Within r2SCAN meta-GGA, half-Heusler FeTiSb is found to have a Ti spin moment magnitude (with SOC) of 0.84 μB, a Fe spin moment magnitude (with SOC) of 2.04 μB and a net spin magnetic moment including spin–orbit interaction of 0.98 μB per formula unit.

Within r²SCAN+rVV10, Tl2Cr2SiTe6 [C2/m] is found to have a Cr spin moment magnitude (with SOC) of 3.13 μB.

Within r²SCAN+rVV10, CeSbS [P4/nmm] is found to have a Ce spin moment magnitude (with SOC) of 0.96 μB.

K2PuF7 [C2/c] was studied in r²SCAN+U, where its Pu spin moment magnitude (with SOC) equals 2.56 μB and its net spin magnetic moment including spin–orbit interaction equals 2.84 μB per formula unit.

orthorhombic PuCoO4 [Cmmm] was studied in r²SCAN+U, where its Co spin moment magnitude (with SOC) equals 2.52 μB and its Pu spin moment magnitude (with SOC) equals 1.88 μB.

orthorhombic Pu2AgRbS4 [Cmcm] was studied in r²SCAN+rVV10, where its Pu spin moment magnitude (with SOC) equals 4.57 μB and its net spin magnetic moment including spin–orbit interaction equals 9.72 μB per formula unit.

rhombohedral ReNa2Br6 [R-3] was studied in r²SCAN+rVV10, where its Re spin moment magnitude (with SOC) equals 1.94 μB.

Within r²SCAN+rVV10, In2PaBr6 [P21/c] is found to have a Pa spin moment magnitude (with SOC) of 0.89 μB and a net spin magnetic moment including spin–orbit interaction of 0.94 μB per formula unit.

Within r2SCAN meta-GGA, TiCo4Sn [F-43m] is found to have a Ti spin moment magnitude (with SOC) of 0.74 μB, a Co spin moment magnitude (with SOC) of 1.81 μB and a net spin magnetic moment including spin–orbit interaction of 6.03 μB per formula unit.

Within r²SCAN+U, monoclinic WAmO4 [C2/c] is found to have an Am spin moment magnitude (with SOC) of 5.33 μB, a W spin moment magnitude (with SOC) of 0.41 μB and a net spin magnetic moment including spin–orbit interaction of 6.83 μB per formula unit.

Within r2SCAN meta-GGA, trigonal Cu2YbEuSb2 [P-3m1] is found to have a Eu spin moment magnitude (with SOC) of 6.87 μB and a net spin magnetic moment including spin–orbit interaction of 7.03 μB per formula unit.

tetragonal AcEuS2 [P4/mmm] was studied in r²SCAN+rVV10, where its Eu spin moment magnitude (with SOC) equals 6.78 μB.

orthorhombic BiCu2O6P [Pnma] was studied in r²SCAN+U, where its Cu spin moment magnitude (with SOC) equals 0.70 μB.

Within r2SCAN meta-GGA, orthorhombic AuYb4LiO8 [Cmmm] is found to have an Yb spin moment magnitude (with SOC) of 0.83 μB.

Rb4La3PuSe8 [R-3m] was studied in r²SCAN+rVV10, where its Pu spin moment magnitude (with SOC) equals 4.67 μB and its net spin magnetic moment including spin–orbit interaction equals 4.85 μB per formula unit.

Within r²SCAN+U, orthorhombic UP2O7 [Pna21] is found to have a U spin moment magnitude (with SOC) of 1.60 μB.

Within r²SCAN+rVV10, monoclinic PuKGeS3 [P21/m] is found to have a Pu spin moment magnitude (with SOC) of 4.51 μB and a net spin magnetic moment including spin–orbit interaction of 4.84 μB per formula unit.

Within r2SCAN meta-GGA, orthorhombic NpTl2F6 [Cmcm] is found to have a Np spin moment magnitude (with SOC) of 2.43 μB.

Within r²SCAN+U, monoclinic MnLi4SbO6 [C2] is found to have a Mn spin moment magnitude (with SOC) of 3.34 μB.

rhombohedral PbCo3C4O12 [R32] was studied in r²SCAN+U, where its Co spin moment magnitude (with SOC) equals 2.63 μB and its net spin magnetic moment including spin–orbit interaction equals 3.00 μB per formula unit.

Within r2SCAN meta-GGA, tetragonal PuAc2N4 [I4/mmm] is found to have a Pu spin moment magnitude (with SOC) of 2.03 μB, a N spin moment magnitude (with SOC) of 0.13 μB and a net spin magnetic moment including spin–orbit interaction of 1.89 μB per formula unit.

Within r²SCAN+rVV10, orthorhombic CeCsGeTe3 [Cmcm] is found to have a Ce spin moment magnitude (with SOC) of 1.05 μB.

Within r2SCAN meta-GGA, trigonal PdEuSbO6 [P-31c] is found to have a Eu spin moment magnitude (with SOC) of 5.97 μB and a net spin magnetic moment including spin–orbit interaction of 5.98 μB per formula unit.

Within r²SCAN+U, tetragonal MnFr2F4 [I4/mmm] is found to have a Mn spin moment magnitude (with SOC) of 4.22 μB.

NaNiPuSe3 [Cmcm] was studied in r2SCAN meta-GGA, where its Ni spin moment magnitude (with SOC) equals 1.07 μB and its Pu spin moment magnitude (with SOC) equals 4.26 μB.

Within r2SCAN meta-GGA, CaFeTa2N4 [Cmcm] is found to have a Fe spin moment magnitude (with SOC) of 1.85 μB.

Within r2SCAN meta-GGA, cubic Pu2AcN4 [Fd-3m] is found to have a Pu spin moment magnitude (with SOC) of 3.25 μB, a N spin moment magnitude (with SOC) of 0.19 μB and a net spin magnetic moment including spin–orbit interaction of 6.71 μB per formula unit.

monoclinic V2ThO6 [C2/m] was studied in r²SCAN+U, where its V spin moment magnitude (with SOC) equals 0.81 μB and its net spin magnetic moment including spin–orbit interaction equals 2.00 μB per formula unit.

Within r²SCAN+U, trigonal MnCaTeO6 [P312] is found to have a Mn spin moment magnitude (with SOC) of 2.61 μB.

Within r2SCAN meta-GGA, GdPdSb [P63mc] is found to have a Gd spin moment magnitude (with SOC) of 7.04 μB.

Na2SrPaF8 [I-4m2] was studied in r2SCAN meta-GGA, where its Pa spin moment magnitude (with SOC) equals 0.71 μB and its net spin magnetic moment including spin–orbit interaction equals 0.86 μB per formula unit.

Within r²SCAN+rVV10, monoclinic ZrU2Tl2Se6 [C2/m] is found to have a U spin moment magnitude (with SOC) of 2.36 μB, a Zr spin moment magnitude (with SOC) of 0.25 μB and a net spin magnetic moment including spin–orbit interaction of 5.77 μB per formula unit.